Computed values

At the LDA level, Ni$_{2}$Ge (dinickel germanide) (P6$_{3}$/mmc, no. 194) shows a density of states within about 0.4 eV of the Fermi level of 0.566 states/eV per atom. According to WC, Fe6SiGe2 (P-62m) has a density of states within about 0.4 eV of the Fermi level of 0.735 states/eV per atom, a spin polarisation near the Fermi level of -59.68 % and a largest spin moment on one atom of 2.254 μB. According to r2SCAN+rVV10, a neutral oxygen interstitial in tetragonal perovskite SrNbO$_{3}$ (I4/mcm, no. 140) (30-atom supercell) has a density of states within about 0.4 eV of the Fermi level of 0.229 states/eV per atom. At the r2SCAN level, a silicon dopant on a tin site in AuCu$_{4}$Sn (F$\bar{4}$3m, no. 216) (1 in every 4 substituted) shows a density of states within about 0.4 eV of the Fermi level of 0.330 states/eV per atom.